crystal; case; functional; remark; log10 of the permeability in mol/(m s Pa) (that cell's, dilute gas, 25 °C); log10 of the permeability in mol/(m s Pa) (that cell's, dilute gas, 200 °C); log10 of the permeability in mol/(m s Pa) (that cell's, dilute gas, 400 °C); log10 of the permeability in mol/(m s Pa) (that cell's, dilute gas, 900 °C)
a-SiO2 after densification; one Ne atom, at one cell's bottleneck, in a ring of 10 Si and 10 O atoms, centred 1.84 Å from the nearest atom of the undisturbed glass, closest contact Ne to O 2.28 Å; transition-state theory on r2SCAN+rVV10; "not checked against measurements; the glass is a bond-switching model; uncertain by an order of magnitude or more; a real film may be far more permeable"; -27.2; -22.3; -19.8; -17.2